HSEsol gives beryllium on the germanium site (Be(Ge)) in Cu2GeS3 (#44) (1 in 5) a density of states within about 0.4 eV of the Fermi level of 0.162 states/eV per atom.
DFT (LDA) gives FeAl6 (#63) a density of states within about 0.4 eV of the Fermi level of 0.341 states/eV per atom.
optB88-vdW predicts that W4Ta7Mo5 (#215) has a density of states within about 0.4 eV of the Fermi level of 0.652 states/eV per atom and an energy of mixing from WMo3 and WTa3 in the Fm-3m structure of -120.1 meV/atom.
rVV10 gives Br substituting for S (next to 1 Nb and 2 Ta) in TaNb2WS8 (Pmm2) (1 in 16) a density of states within about 0.4 eV of the Fermi level of 0.471 states/eV per atom.
hybrid DFT (HSE06) predicts that a neutral iridium antisite on the tin site (Ir(Sn)) in BaIr2GaSn (#129) (30-atom cell) has a density of states within about 0.4 eV of the Fermi level of 0.386 states/eV per atom.
BLYP predicts that La4Ir3RhAu2 (#8) has a density of states within about 0.4 eV of the Fermi level of 0.614 states/eV per atom.
WC gives silver on the iron site (Ag(Fe)) (site 1 of 6) in Fe6CoNi3 (#99) (16.7% Ag) (remark: doubtful: the cells may differ in a second way, such as a distortion that only some of them made, so their differences needn't come from the stated change) a density of states within about 0.4 eV of the Fermi level of 0.954 states/eV per atom and a spin polarisation near the Fermi level of -64.78 %.
DFT (r2SCAN) gives copper on the aluminum site (Cu(Al)) in beta-NiAl (1 in 16) a density of states within about 0.4 eV of the Fermi level of 0.460 states/eV per atom.
hybrid DFT (HSE06) gives the neutral rhodium vacancy (V(Rh)) (next to 6 Mo and 6 Rh) in MoRh2 (#63) (36-atom cell) a density of states within about 0.4 eV of the Fermi level of 0.577 states/eV per atom.
DFT (r2SCAN) gives gallium on the germanium site (Ga(Ge)) in CrCoGe (#194) (1 in 12) a density of states within about 0.4 eV of the Fermi level of 0.571 states/eV per atom, a spin polarisation near the Fermi level of 24.29 %, a net spin moment of the cell of 39.8 μB and a largest spin moment on one atom of 2.878 μB.
DFT (LDA) gives a neutral tin antisite on the germanium site (Sn(Ge)) in GeSi2C2Sn (#186) (36-atom cell) a density of states within about 0.4 eV of the Fermi level of 0.164 states/eV per atom.
r2SCAN+rVV10 predicts that InAu2Bi (Pmmn) has a density of states within about 0.4 eV of the Fermi level of 0.367 states/eV per atom.
v2-sregTM predicts that phosphorus on the sulfur site (P(S)) (next to 1 Ta and 2 V) in Ta2WVS8 (#25) (1 in 16) has a density of states within about 0.4 eV of the Fermi level of 0.445 states/eV per atom, a spin polarisation near the Fermi level of 1.29 %, a net spin moment of the cell of 2.878 μB and a largest spin moment on one atom of 1.003 μB.
v2-sregTM gives niobium on the zirconium site (Nb(Zr)) in TiP-type ZrP (1 in 16) a density of states within about 0.4 eV of the Fermi level of 0.318 states/eV per atom.
DFT-PBEsol predicts that lead on the aluminum site (Pb(Al)) in Ti5NbAl2C4 (#164) (16.7% Pb) has a density of states within about 0.4 eV of the Fermi level of 0.328 states/eV per atom.
vdW-DF3-opt2 predicts that indium on the gallium site (In(Ga)) in Ti6Ga2P (#189) (1 in 6) has a density of states within about 0.4 eV of the Fermi level of 1.002 states/eV per atom.